DFT-PBEsol predicts that KNaLi6Pb2O8 [P1] (remark: doubtful: the cell and its end members may not have kept one structure) has an energy of mixing from KLi3PbO4 and NaLi3PbO4 in the P-1 structure of 8.146 meV/atom.